DFT results

crystal	space group	case	theory	remark	result
Ni monomer on W(110)	-	-	r2SCAN+rVV10	-	nearest-neighbour distance to W at the preferred adsorption site 2.39 Å; elevation above the unadsorbed surface's outermost atom at the energetically lowest site 1.76 Å; Bader charge q in the most favorable site -0.38 e; adatom local spin magnetic moment, magnitude, by Hirshfeld analysis at the energetically most favourable site 0.20 μ_B
amorphous SiO₂ with 4.1 OH/nm²	-	reaction O-[C3H9Si]* + MoO2Cl2 → O-MoO2Cl* + [C3H9Si]Cl at a full inhibitor layer of hexamethyldisilazane (bound by SiMe3(NHSiMe3) + H* → SiC3H9* + SiC3H11N; 2.8 per nm²), less one molecule per cell,, 1.45 nm² of surface per supercell	r2SCAN+rVV10	one patch of a glass that a learned potential made; the slab has a lower form	reacting Si-Cl distance at the transition state 2.52 Å; reacting Mo-O distance at the transition state 2.10 Å; reacting Si-O distance at the transition state 2.15 Å; reacting Mo-Cl distance at the transition state 2.47 Å
amorphous oxide with a metal composition of In:Ga:Zn = 2:2:1	-	In atom (bonded to 6 O; to 5 O without the defect; 3.05 Å from the defect) at interstitial H (charge -1; as a hydroxyl; nearest metals In at 2.6 Å, In at 2.8 Å, In at 2.9 Å, Ga at 3.0 Å and In at 3.1 Å)	LAK on r2SCAN geometries	such values missed their lab check, which had only other elements; a learned potential made the glass; the structure isn't a minimum in HSE06; metals trap two of the electrons, and in HSE06 such forms are almost never as stable as charge +1; includes a lasting rearrangement of the glass	¹¹⁵In nuclear quadrupole coupling constant (C_Q) -318 MHz
low-density non-crystalline InGaZnO₄ (mass density 5.24 g/cm³)	-	O atom (bonded to 1 Ga and 3 Zn; 3.46 Å from the defect) at interstitial H (charge -1; as a hydroxyl; nearest metals Ga at 2.5 Å, In at 2.8 Å, Zn at 3.1 Å, Ga at 3.2 Å and Zn at 5.4 Å)	HSE06 on r2SCAN geometries	such values missed their lab check; a learned potential made the glass; it may ionize in a larger cell; metals trap two of the electrons, and in HSE06 such forms are almost never as stable as charge +1; includes a lasting rearrangement of the glass	¹⁷O C_Q 3.82 MHz
the aqueous cleavage of the Si-H bond of SiF3-H by HF2⁻	-	3 further explicit waters, etchant at 1 mol/L, associative path	DLPNO-CCSD(T)/CBS//B3LYP-D4 plus ωB97M-V/SMD solvation	this method missed its lab check; no saddle was found, so a constrained structure stands in for it; in ωB97M-V/SMD it lies below a neighboring minimum, so is no barrier from that side	Gibbs free energy of the first transition state (Si-F bond formation) relative to the separated reactants at 25 °C 30.5 kJ/mol
the gas-phase dissociation CN → N + C	-	parent molecule: cyano radical	B2GP-PLYP-D3(BJ)//ωB97X-D3(BJ)	not checked against measurements	bond dissociation energy at 0 K 7.45 eV
gas-phase reaction Mo(MeCp)(CO)(NO) + HOSiH2OSiH2OH → MoH(OSiH2OSiH2OH)(MeCp)(CO)(NO)	-	second reactant: a molecular model of a pair of neighbouring silanols; surface modeled: silica	ωB97X-D3(BJ)	-	Mo partial charge in the first reactant (Hirshfeld scheme) 0.43 e; r(H-O) for the reacting bond of reactant 2 0.97 Å; Mayer bond order (MBO) of the reactive H–O bond in the second reactant 0.93
the reaction Ir(Me-amd)(CO)* → Ir(Me-amd)* + CO* on Si-terminated IrSi(011) (axes b < a < c)	-	Me-amd: N,N'-dimethylacetamidinate	harmonic transition-state theory on RPBE//rev-vdW-DF2	-	log10 k_fwd (s⁻¹) at 200 °C -0.3; log10 k_fwd (s⁻¹) at 300 °C 2.0; log10 k_fwd (s⁻¹) at 400 °C 3.6; log10 of the reverse reaction rate per site in s⁻¹ at unit coverages and 300 °C 7.9
Ruddlesden-Popper Sr2TiO4	-	(001) film at +0.5% biaxial strain, space group I4/mmm	r2SCAN+rVV10	not checked against measurements	calculated band-gap energy 2.40 eV
Si(001)-(2×1):H at an in-plane strain of −1.5%	-	reaction PH3(g) + H* → PH2* + H2(g) (exchange with a surface group; the two bonds swap partners) at a surface Si atom, slab model with a 2.29 nm² lateral cell	rev-vdW-DF2//r2SCAN+rVV10	not checked against measurements	ΔE_ads before reaction (negative if bound) -0.19 eV; reaction energy with both reactants and products at infinite separation -0.31 eV; reaction energy excluding product desorption (separated reactants to adsorbed products) -0.35 eV; energy cost of desorbing the gaseous product from the surface 0.04 eV
P substituting for Al at the Σ3 (111)[1-10] symmetric tilt grain boundary in CsCl-type RuAl	-	one solute atom per 0.62 nm²	r2SCAN	not checked against measurements; the fracture surfaces are metastable	Rice-Wang embrittlement energy per solute atom, signed negative for embrittlers and positive for cohesion enhancers, solute at its lowest-energy site on either fracture surface -0.93 eV; change in work of separation per unit area (solute at its most stable site on either fracture surface) -0.24 J/m2; fracture-surface segregation energy, lowest over the sites of both surfaces, relative to substitutional solute in bulk RuAl (negative = attractive) -1.07 eV
B20 CoSi	P213	W on Co's site	RPBE	not checked against measurements	principal value of the isotropic elastic dipole tensor, P (positive = expansive) 14.4 eV
Ru(acac)2(CO)2 adsorbed on Ru(0001) precovered with 15.7 Si per nm²	-	1.59 nm² cell, acac: acetylacetonate	rev-vdW-DF2	the search may have missed a lower arrangement of the layer	longest carbon-carbon bond length in the adsorbate 1.51 Å; r_max(Ru–O), adsorbate-internal bonds 2.08 Å; r_max(C–O), adsorbate-internal bonds 1.29 Å; r(Ru–C) within the adsorbate 1.86 Å
Zr₃NiO	Cmcm	geometry optimized at the r²SCAN level, axis convention a < c < b	LAK	-	Sharvin conductance per unit area through the (001) plane 0.402 ×10¹⁵ S/m²; Sharvin conductance per unit area through the (100) plane 0.536 ×10¹⁵ S/m²; Sharvin conductance per unit area through the (010) plane 0.406 ×10¹⁵ S/m²; Sharvin conductance per unit area through the (110) plane 0.524 ×10¹⁵ S/m²; Sharvin conductance per unit area through the (101) plane 0.545 ×10¹⁵ S/m²; Sharvin conductance per unit area through the (011) plane 0.439 ×10¹⁵ S/m²
clean rutile TiO₂(110) surface	-	-	r2SCAN ΔSCF on r2SCAN+rVV10 geometries	-	O 1s binding energy (interior line, about 4 Å deep, referenced to the vacuum level, calibrated to one measured line) 536.06 eV
a free-standing (010) film of 2 cation layers cut from polar orthorhombic (Pca21) ZrO2	-	polar axis c, in-plane lattice relaxed, with areas as cut, bare	HSE06 on r2SCAN+rVV10 geometries	not checked against measurements; the film left that phase as it relaxed, and what it became depends on the search; the k-mesh can miss a band edge	ionisation energy I (mean of top and bottom faces) 9.37 eV; electron affinity averaged over both surfaces 3.15 eV; calculated band-gap energy (counting any surface states) 6.22 eV
vitreous Al₂O₃	-	reaction Al-O + NH3 → Al-NH2 + H-O of one molecule with one Al-O bond, minimum over the sampled bonds of this type	r2SCAN on r2SCAN+rVV10 geometries	the same calculation in r2SCAN+rVV10 missed its lab check on reaction energies; a learned potential made the glass; the search is unsure in glasses with a metal; the attacked bond doesn't fully break	reaction energy relative to the gas-phase molecule and the pristine glass (negative = exothermic) 0.03 eV
SiH₃OCH(CH₂N(CH₃)₂)(CH₃) adsorbed on Si-terminated NiSi₂(111)	-	-	rev-vdW-DF2	this method missed its lab check; some starts fell apart, so it may be short-lived	binding energy to the surface (negative if bound) -0.90 eV; formation energy with gas-phase CH₄, NH₃, H₂O, SiH₄ and H₂ molecules as reference 2.93 eV
bare TiN(100)	-	ordered monolayer of the thiol C8H18S (R-SH → RS* + ½ H2, R = octyl), 3.74 molecules per nm², 1 per cell	optB88-vdW on rev-vdW-DF2 geometries	not checked against measurements; noisy by about 0.05 eV	WF of the uncoated surface 3.20 eV
Yb-doped, O-deficient tetragonal Hf₀.₅Zr₀.₅O₂ (P42/nmc) with Yb on 6.25% of cation sites and compensating vacancies on 1.56% of O sites	-	no applied stress, one SQS realization with cell contents Hf₁₅Zr₁₅Yb₂O₆₃	LDA	not checked against measurements	average high-frequency dielectric constant ε_∞ 5.34
clean (111) facet of Cu	-	reaction HfCl4 → HfCl3* + Cl* at a full inhibitor layer of pivalic acid (bound by tBuCOOH → C5H9O2* + ½ H2; 3.4 per nm²), less one molecule per cell,, 1.48 nm² of surface per supercell	r2SCAN+rVV10	the inhibitors move aside, over an unknown barrier	reacting Hf-Cl distance at the transition state 3.59 Å; reacting Hf-Cu distance at the transition state 2.75 Å; reacting Cl-Cu distance at the transition state 3.31 Å
splitting of surface-bound N2H4 into 2 surface-bound NH2 fragments on rhodium(111) with a pre-existing chlorine coverage of 4.0 atoms per nm²	-	A = 1.01 nm²	harmonic transition-state theory on RPBE//rev-vdW-DF2	-	log10 k_fwd (s⁻¹) at 200 °C 9.3; log10 k_fwd (s⁻¹) at 300 °C 10.0; log10 k_fwd (s⁻¹) at 400 °C 10.5; log10 of the reverse reaction rate per site in s⁻¹ at unit coverages and 300 °C 1.4
one calcium atom on a suspended hexagonal BN single layer with one boron monovacancy	-	-	HSE06+rVV10 on r2SCAN+rVV10 geometries	not checked against measurements; leaving the opening costs more	energy barrier for passing through the monolayer from the landing site 3.49 eV
gas-phase reaction CH2CHCHCCH2 → CH2CHCCCH2 + H	-	-	ωB97M(2)//PBE0-D3(BJ)	not checked against measurements	Δ_rH(298 K) 363.0 kJ/mol
ZnO	P6₃mc	substitutional S on the O site at the (11-20) prismatic stacking fault, 1/2[1-101] translation, in the 0 charge state	r2SCAN	not checked against measurements	E_seg at the site nearest the fault plane, negative for binding -0.127 eV
dissociation of gaseous Au(NH₃) into Au and NH₃	-	-	CCSD(T)//ωB97X-D3(BJ)	not checked against measurements	bond dissociation energy at 0 K 0.52 eV
amorphous HfO2 with 6.7 OH per nm²	-	C atom (bonded to 3 H and C; one of 2 alike) of intact adsorbed acetone, coverage 0.84 per nm²	PBEsol ΔSCF on r2SCAN+rVV10 geometries	its lab check passed, but had no case like this; one small patch, and a learned potential made the glass; a bond of the surface opens	BE(C 1s) relative to E_vac of the surface prior to adsorption (single-line experimental calibration) 289.20 eV
otherwise clean GaAs(001)-c(4×4)α	-	reaction H* + H* → H2(g) (recombinative desorption) at the two atoms of one dimer (Ga-H and As-H), central dimer of the block, 1.28 nm² surface cell	r2SCAN+rVV10	this method missed its lab check on barriers; the surface rearranged as it relaxed	activation barrier 1.30 eV; activation energy of the reverse reaction starting from the adsorbed products 1.30 eV
c-In₂O₃	-	O interstitial, charge-state-specific ground-state geometry	HSE06	the supercell may bias an open shell's anisotropy; not checked against measurements	lowest principal value of the defect elastic dipole, q = +1, Fermi energy at the valence-band maximum (expansion positive) 7.7 eV; intermediate principal value of the force dipole tensor (elastic dipole, positive for dilation of the crystal) in the +1 charge state, E_F at the valence band top 9.0 eV; largest elastic dipole eigenvalue at charge +1, Fermi energy at the valence-band maximum (positive if the lattice expands) 14.8 eV
unsupported (110) slab of rutile SnO₂ (space group P42/mnm) containing 5 cation layers	-	bare surfaces	one-shot HSE06 on r2SCAN+rVV10 orbitals and geometries	not checked against measurements; a one-shot gap may be too wide; the k-mesh can miss a band edge	electron affinity averaged over both surfaces 6.21 eV; calculated band-gap energy (counting any surface states) 2.36 eV
reaction Al(CH3CH(CH2)CH3)(EtCp)* → Al(EtCp)* + CH3CH(CH2)CH3* on Al/Ni-terminated NiAl(110)	-	-	harmonic transition-state theory on r2SCAN+rVV10//rev-vdW-DF2	the same calculation in rev-vdW-DF2 missed its lab check on barriers	log10 k_fwd (s⁻¹) at 200 °C 8.9; log10 k_fwd (s⁻¹) at 300 °C 9.5; log10 k_fwd (s⁻¹) at 400 °C 9.9; log10 of the reverse reaction rate per site in s⁻¹ at unit coverages and 300 °C 7.2
uncovered (0001) face of cobalt	-	S atom (in CH3S; bonded to C, and to 3 Co of the surface) of reacted MeSH (split into CH3S (on Co) and H (on Co)), surface coverage 1.19 nm⁻²	PBEsol ΔSCF on r2SCAN+rVV10 geometries	not checked against measurements; other products may be lower	core-level S 2p3/2 binding-energy shift (relative to S bonded to H and C in gaseous MeSH, after adding the adsorbate-free surface's work function) -1.98 eV